We ran PBEsol ΔSCF on r2SCAN+rVV10 geometries on an O atom (in C3H11AlNO3; bonded to O and Al; accepting an H bond from O) of the adsorbed product of the step O-AlH2(NMe3)* + O3 → O-AlH(NMe3)(OOOH)* (earlier: AlH3(NMe3) binds at O-H and loses H as H2) on α-cristobalite SiO2(101) with 4.9 single silanols per nm² (coverage 0.61 per nm²) (remark: its lab check passed, but had no case like this; the product may have lower forms; less sure, as electrons probably drifted into a level that the hole pulls down) and found that its O 1s core-level binding energy (CLBE, from the surface's pre-adsorption vacuum level, aligned to one measured peak) is 538.96 eV and its O 1s BE shift from the substrate signal is 1.02 eV. When an O atom (in C11H10Co2O5; bonded to C; one of 3 alike) of the adsorbed product of the step CCTBA → CO* + C11H10Co2O5* (CCTBA dissociates at its Co-C bond) on pristine monoclinic HfO2(-111) (coverage 0.76 per nm²) is calculated with r2SCAN ΔSCF on r2SCAN+rVV10 geometries (remark: its lab check passed, but had no case like this; the product may have lower forms; less sure, as electrons probably drifted into a level that the hole pulls down), the O 1s core-level binding energy (CLBE, from the surface's pre-adsorption vacuum level, aligned to one measured peak) is 538.91 eV, the O 1s BE shift from the substrate signal is 3.43 eV and the final-state component of the O 1s CLS (referenced to the substrate line) is 0.86 eV. We ran HSE06 ΔSCF on r2SCAN+rVV10 geometries on a surface O atom (bonded to H and 2 Al, and to W of the adsorbate; donating 2 H bonds to O; 0.2 Å above the adsorbate-free surface's top heavy atom) beside the adsorbed product of the step W(CO)6 → W(CO)5* + CO on hydroxylated (0001) surface of α-Al2O3 with a bridging OH density of 15.3 nm⁻² (coverage 0.73 per nm²) (remark: its lab check passed, but had no case like this; the product may have lower forms) and found that its O 1s core-level binding energy (CLBE, from the surface's pre-adsorption vacuum level, aligned to one measured peak) is 535.81 eV and its O 1s BE shift from the substrate signal is 1.66 eV. When a surface O atom (bonded to H and 2 Zn; 0.3 Å above the adsorbate-free surface's top heavy atom) beside intact adsorbed PH3 on (0001) face of wurtzite-structure ZnO after hydroxylation, carrying 5.6 OH bridges per nm² (coverage 0.92 per nm²) is calculated with HSE06 ΔSCF on r2SCAN+rVV10 geometries (remark: its lab check passed, but had no case like this; the slab has an unscreened polarization field; the slab's own field lowers the top's lines by roughly 0.2 eV against the substrate's; a bond of the surface opens), the O 1s core-level binding energy (CLBE, from the surface's pre-adsorption vacuum level, aligned to one measured peak) is 534.43 eV and the O 1s BE shift from the substrate signal is 1.32 eV. When a surface O atom (bonded to H and Zr; accepting an H bond from N; 0.4 Å above the adsorbate-free surface's top heavy atom) beside intact adsorbed benzotriazole on hydroxylated monoclinic ZrO2(-111) surface (4.5 bridging OH/nm²) (coverage 0.75 per nm²) is calculated with PBEsol ΔSCF on r2SCAN+rVV10 geometries (remark: its lab check passed, but had no case like this; at best metastable, as a reacted form is lower; a bond of the surface opens), the O 1s core-level binding energy (CLBE, from the surface's pre-adsorption vacuum level, aligned to one measured peak) is 536.05 eV and the O 1s BE shift from the substrate signal is 1.22 eV.